{"compound": "tetragonal TiSnO₃", "method": "r2SCAN", "rms displacement along one axis at 298 K (Ti) [Å]": 0.072, "rms displacement along one axis at 298 K (Sn) [Å]": 0.104, "rms displacement along one axis at 298 K (O) [Å]": 0.103}
{"compound": "Hg1 Sn1 Yb1", "space_group": "P6₃mc, #186", "system": "n-type carriers", "method": "r2SCAN+SOC", "remark": "The undoped crystal's own electrons and holes change the coefficient by 10 μV/K or more up to 10²¹ per cm³ at 300 K, up to 10²¹ at 600 K and up to 10²¹ at 900 K, and the second set's often at heavier doping and lower temperature too. Those values hang on the overlap, and on giving electrons and holes the same relaxation time. r2SCAN can close a real gap", "Seebeck coefficient at 300 K (doping 1e+18 per cm³) [μV/K]": -53, "Seebeck coefficient at 300 K (doping 1e+19 per cm³) [μV/K]": -53, "Seebeck coefficient at 300 K (doping 1e+20 per cm³) [μV/K]": -51, "Seebeck coefficient at 300 K (doping 1e+21 per cm³) [μV/K]": -38}
{"compound": "monoclinic GeAs", "space_group": "C2/m, #12", "system": "n-type carriers", "method": "HSE06+SOC", "highest power factor over relaxation time (300 K) [×10¹⁰ W/(m K² s)]": 19, "highest power factor over relaxation time (600 K) [×10¹⁰ W/(m K² s)]": 55, "highest power factor over relaxation time (900 K) [×10¹⁰ W/(m K² s)]": 99}
{"compound": "Ag2 S3 Se1 Si1 Sr1", "space_group": "P1, #1", "method": "r2SCAN", "electronic permittivity": 5.96, "ionic permittivity": 7.05, "refractive index": 2.44, "birefringence": 0.223, "reflectance below the gap": 0.175, "electronic polarisability [Å³ per formula unit]": 27.1}
{"compound": "Zn(NO₃)₂·2H₂O", "space_group": "P2₁/c, #14", "method": "r2SCAN+rVV10", "vibrational free energy (50 K) [meV/atom]": 156, "vibrational free energy (100 K) [meV/atom]": 154, "vibrational free energy (200 K) [meV/atom]": 146, "vibrational free energy (298 K) [meV/atom]": 133, "vibrational free energy (600 K) [meV/atom]": 64, "vibrational free energy (1000 K) [meV/atom]": -71}
{"compound": "La1 O6 Sc1 Te1", "space_group": "P-31c, #163", "system": "evaluated at temperature T = 600 K", "method": "r2SCAN", "frequency below which heat is carried (50%) [cm-1]": 63, "frequency below which heat is carried (90%) [cm-1]": 299}
{"compound": "Ga2 Ge1 O5", "space_group": "Cmcm, #63", "system": "evaluated at temperature T = 300 K", "method": "r2SCAN", "lattice thermal conductivity [W/(m K)]": 4.4, "isotopically pure lattice thermal conductivity [W/(m K)]": 4.4, "lattice thermal conductivity in 100 nm grains [W/(m K)]": 3.3, "lattice thermal diffusivity [mm²/s]": 1.5, "isochoric heat capacity [MJ/(m³ K)]": 2.82, "heat capacity weighted anharmonic linewidth percent of frequency": 5.8}
{"compound": "Mn2 Te6 Ti1", "space_group": "C2/m, #12", "method": "r2SCAN+rVV10", "rms displacement at 298 K (Mn, a) [Å]": 0.120, "rms displacement at 298 K (Mn, b) [Å]": 0.116, "rms displacement at 298 K (Mn, c) [Å]": 0.124, "rms displacement at 298 K (Ti, a) [Å]": 0.147, "rms displacement at 298 K (Ti, b) [Å]": 0.121, "rms displacement at 298 K (Ti, c) [Å]": 0.156}